formula & space group & case & theory & result \\
\hline
Cd3HgS2Te2 & Pmm2 & - & LMBJ & calculated energy band gap 1.24 eV \\
Co13Ti3 & P-6m2 & at 16 GPa & MEAM (force field) & cell volume per atom 10.7 Å³/atom \\